Calculated properties

BaBiPO6 in P312 by r²SCAN+D3(BJ) -> lowest optical phonon at the zone centre (negative if imaginary) 95.98 cm⁻¹, mean electronic relative permittivity 3.943, long-wavelength refractive index (mean over directions) 1.986, birefringence (extraordinary less ordinary index) -0.338
Ta2Nb2AsSb3 in Pmm2 by PET-OMat-S (machine-learned potential) (remark: without LO-TO splitting) -> highest zone-center phonon frequency 242 cm⁻¹
t-selenium, strained +2.25% in shear between [0001] and [1-100] by GW (G0W0@HSE06) -> theoretical band gap 1.82 eV [experiment: unstrained Se (P3121): band gap 1.74 eV]
wolframite indium tantalate by HSE06 -> theoretical band gap 5.30 eV
SeTe2 in P1, biaxially strained by +1% in the (001) plane, cell otherwise fixed by LDA (remark: doubtful: the gap is so narrow that the bands may be crossed or inverted) -> theoretical band gap 0.05 eV
LaIr5Al2 in I4/mmm by SG4 -> formation energy -0.49 eV per atom
TaCrC in P3m1, -0.75% biaxial strain parallel to (11-20) by GGA-PBEsol -> theoretical band gap 0.00 eV
KNa2As in Pmmn by MS2 -> theoretical band gap 0.41 eV